InB$_3$AsPSb$_2$ (I2$_1$2$_1$2$_1$) by MACE-MPA-0 (machine-learned potential) => lowest optical phonon at the zone centre (negative if imaginary) 58.45 cm⁻¹
Ti2Al (Cmcm) by PBEsol => lattice constant a 2.945 Å, lattice constant b 14.26 Å, lattice constant c 4.612 Å, density 4.208 g/cm³, mean distance to the nearest neighbour 2.759 Å
CrLi$_2$RbO$_4$ (I-42m), AFM stacking of FM (001) layers by PBEsol => lattice constant a 5.360 Å, lattice constant c 7.236 Å, density 3.440 g/cm³, mean distance to the nearest neighbour 1.927 Å
Sn$_3$Sr$_4$O$_{10}$ (I4/mmm) by PBEsol => hole mass (harmonic mean over directions) 1.213 m_e
Ga$_2$YbP$_2$ (P-3m1) by PBEsol => bulk modulus 63 GPa
ZrNb2Mn (P4/mmm) by vdW-DF2 => elastic constant C13 119.2 GPa, elastic constant C33 162.6 GPa, elastic constant C44 51.88 GPa, Poisson's ratio (Hill average) 0.376, longitudinal speed of sound in a polycrystal 5.089 km/s, transverse speed of sound in a polycrystal 2.270 km/s
Cu$_2$CaAsSb (P3m1) by r²SCAN => formation energy -0.4 eV per atom
RhCo$_2$Fe (Pnma) by PBEsol => formation energy 0.1 eV per atom
BiBa$_2$SbO$_6$ (Cm) by PBEsol => median energy of the optical transitions 4.842 eV
In2Al3P4Sb (Imm2) by PBEsol => volume 24 Å³ per atom
AlAg$_3$F$_8$ (C222) by r²SCAN => lattice constant a 5.564 Å, lattice constant b 10.59 Å, lattice constant c 6.269 Å, density 4.521 g/cm³, mean distance to the nearest neighbour 1.947 Å, shortest distance from F to its first shell of neighbours 1.789 Å
Zn$_3$P$_2$O$_8$ (P-1) by r²SCAN => mean electron effective mass 0.43 electron masses
NaLiHfTeO6 (R3) by SevenNet-l3i5 (machine-learned potential) => bulk modulus 62 GPa
Y$_4$S$_3$O$_4$ (Amm2), external pressure of 4.5 GPa by HSE06 => volume 16 Å³ per atom
Ge2Sn3ZnO6 (P4mm), at 1 GPa by r²SCAN+rVV10 => volume 15 Å³ per atom
ordered Cd$_{0.5}$Hg$_{0.5}$S (Pna2$_1$), (001) in-plane biaxial strain of -1.5% by Stillinger-Weber (force field) => energy relative to the unstrained cell 4.588 meV/atom, mean in-plane stress, positive in tension -1.990 GPa